Computed values

With LDA, we obtain for Ba<sub>2</sub>PCl (space group R-3m, #166) a mean electron mass of 0.40 m_e.
Calculations on Cd<sub>3</sub>Zn<sub>3</sub>S<sub>5</sub>Se (space group P3m1, #156) with AK13 yield a mean electron mass of 0.27 m_e.
With PBEsol+D3, we obtain for Al<sub>4</sub>AsSb<sub>3</sub> (space group I-42m, #121) a mean electron mass of 0.20 m_e.
Calculations on KLa2RuO6 (space group C2/m) with PBEsol (remark: not the ground state) yield a mean electron mass of 1.07 m_e.
With AM05, we obtain for Ca2GeO4 (space group Pbam) a mean electron mass of 0.40 m_e.
With r2SCAN+D4, we obtain for NaAg4Cl5 (space group I4/mmm) a mean electron mass of 0.31 m_e.
With MGGAC, we obtain for Cd2GaPN4 (space group Pmn21) a mean electron mass of 0.25 m_e.
Calculations on Ga<sub>2</sub>Al<sub>3</sub>As<sub>5</sub> (space group Cm, #8) with HSE03 (remark: doubtful) yield a mean electron mass of 0.33 m_e.
With TASK, we obtain for BaSrSi (space group F-43m) a mean electron mass of 0.98 m_e.
With HSE06, we obtain for copper(I) nitrate (space group R-3c, #167) (remark: doubtful) a mean electron mass of 3.95 m_e.
With r2SCAN, we obtain for Sn<sub>6</sub>SiS<sub>8</sub> (space group F-43m, #216) a mean electron mass of 0.40 m_e.
Calculations on CaAg2Te2 (space group P-3m1) with HSE06 yield a mean electron mass of 0.14 m_e.